DFT results

[DFT-r2SCAN] terbium zinc antimonide (Tb₅Zn₂Sb) (space group I4/mcm): K_0 = 60 GPa
[DFT-r2SCAN] lanthanum copper antimonide (LaCuSb₂) (space group P4/nmm): total magnetic moment per atom = 0.00 μB per atom
[rev-vdW-DF2] gudmundite (FeSbS): calculated E_gap = 0.54 eV
[DFT-HSE06] LiV3O6 (space group R3): calculated E_g^dir = 1.32 eV
[r2SCAN+rVV10] chromium antimony trisulfide (CrSbS₃) (space group Pnma): ΔH_f = -0.71 eV/atom
[DFT-r2SCAN] scandium iron boride (ScFeB₄) (space group Pbam): shear modulus μ = 208 GPa, elastic modulus = 484 GPa
[DFT-r2SCAN] ordered Sn₀.₅Ge₀.₅O₂ (space group Cmmm): ΔH_f = -1.79 eV/atom
[Meep, on r2SCAN] intermetallic Mg₃Pd₄Au (space group Pmmm): wire-grid polarizer extinction ratio at 365 nm = 19.2 dB, pass-axis transmittance of the wire grid at 365 nm = 63 %
[r2SCAN+rVV10] lutetium indium oxide (Lu₄In₂O₉) (space group P3̄c1): total magnetic moment per atom = 0.00 μB per atom
[DFT-r2SCAN] intermetallic TiAl₂ (space group Cmmm): ΔH_f = -0.47 eV/atom
[r2SCAN+DMFT at 600 K with no U on the anions, paramagnetic, from the conductivity under 0.5 eV] cubic niobium nitride, double counting: following, bands: r2scan, kelvin: 600, wavelength: 633: DMFT plasma frequency from the optical conductivity below 0.5 eV = 9.72 eV
[r2SCAN+DMFT at 600 K with J = 1.5 eV and a fixed double counting] intermetallic MgCoZn (space group Imma), j: 1.5, double counting: fixed, bands: r2scan, kelvin: 600: relative change in resistivity for a tenfold reduction in the assumed scattering rate = 43 %, paramagnetic DMFT electronic thermal conductivity at 600 K = 20.5 W/m-K
[DFT-r2SCAN] La3AgO (space group Cmcm): crystal density = 6.97 g cm⁻³, cohesive energy = 4.80 eV/atom
[DFT-r2SCAN] Pd₂AsTe (space group P2₁/c): net transport spin polarization along the majority-spin direction = 0.00 %, lowest Drude plasma frequency in any crystal direction = 2.48 eV, ħω_p (largest principal component) = 4.06 eV, resistivity–mean free path product = 20.3 10⁻¹⁶ Ω m², ρ_0λ along the optimal transport axis = 13.9 10⁻¹⁶ Ω m², product of bulk resistivity and mean free path along the least favourable axis = 30.7 10⁻¹⁶ Ω m²
[r2SCAN, for the best-conducting or the mean polarisation] Zr3As (space group P42/n) (remark: above a zero of ε1 at 1.30 eV that is too damped to count): lowest plasmon energy (best-conducting or mean polarization) = 17.91 eV
[an optimally tuned hybrid with spin-orbit coupling] Mg4GeSi (space group R-3m): calculated E_gap = 0.51 eV
[r2SCAN+rVV10, at 0 K, by one route] gallium aluminum oxide (GaAlO₃) (space group Pna2₁): P_s = 22.0 μC cm⁻²
[DFT-r2SCAN] stannite copper cadmium germanium sulfide: EPC constant λ at a p-type doping level of 0.1 holes/atom (r2SCAN) = 0.25, r2SCAN logarithmically averaged phonon energy ħω_log at a doping of 0.1 holes per atom = 15.0 meV, T_c (anisotropic, r2SCAN, 0.1 holes/atom) = 0.0 K, r2SCAN T_c for p-type doping of 0.1 holes per atom = 0.0 K
[r2SCAN's bands fitted to HSE06's (with spin-orbit coupling)] potassium mercury tin selenide (K₂HgSnSe₄) (space group I4̄2m): input bandgap (HSE06+SOC) = 2.34 eV
[r2SCAN+rVV10] pyrite-type CdSe₂: cell volume per atom = 24.4 A^3/atom
[r2SCANh] Cu₂AlBSe₄ (space group I4̄): total magnetic moment per atom = 0.00 μB per atom
[the bands' velocities (r2SCAN, with PBEsol's spin-orbit correction)] strontium gold antimonide (SrAu₂Sb₂) (space group P2₁/m): unscreened plasma frequency (r2SCAN, spin-orbit corrected where applicable) = 3.54 eV
[r2SCAN with independent particles and HSE06's gap] olivine-type NaYGeO₄: Abbe number = 50.1, spread in the absorption edge across light polarizations = 0.31 eV, high-frequency dielectric constant ε_∞ in the independent-particle approximation = 2.96, maximum theoretical power conversion efficiency (PCE) of a solar absorber layer 500 nm thick = 0.0 %, optical absorption coefficient α at 589 nm = 0.00 per μm
[DFT-PBEsol] scandium tantalum nitride (Sc₃TaN₄) (space group Cmmm): crystal density = 7.15 g cm⁻³, energy above the lowest-energy combination of other phases = 22 meV atom⁻¹, DOS(E_F) = 0.22 per eV per atom
[r2SCAN's bands fitted to HSE06's (with spin-orbit coupling)] silver cadmium aluminum sulfide (AgCd₂AlS₄) (space group Pmn2₁), temperature: 600, bands: hse06, carriers: electrons, doping: 19: input bandgap (HSE06+SOC) = 2.62 eV
[r2SCAN+rVV10] ordered Sr₀.₅Ca₀.₅F₂ (0 6 1) surface (space group Cmc2₁): γ_surf = 0.61 J/m2
[r2SCAN's bands fitted to HSE06's (with spin-orbit coupling)] zinc beryllium oxide (ZnBeO₂) (space group I4̄2d): input bandgap (HSE06+SOC) = 4.60 eV
[Meep, on r2SCAN] intermetallic LaNiHg (space group Cmcm): wire-grid polarizer extinction ratio at 248 nm = 17.8 dB, pass-axis transmittance of the wire grid at 248 nm = 44 %
[DFT-r2SCAN] dysprosium rhodium silicide (Dy₃Rh₇Si₄) (space group C2/m): shear modulus μ = 77 GPa, elastic modulus = 201 GPa
[r2SCAN+rVV10] TlBS₂ (space group R3̄c): total magnetic moment per atom = 0.00 μB per atom
[Meep, on r2SCAN] manganese palladium sulfide (Mn₄PdS₈) (space group C2/m): wire-grid polarizer extinction ratio at 248 nm = 18.3 dB, pass-axis transmittance of the wire grid at 248 nm = 42 %
[phonons at Γ and the response to a field (r2SCAN)] SrCuAs (space group P63/mmc): zero-frequency dielectric constant ε(0) given to AMSET = 18.3, effective polar optical phonon energy = 23 meV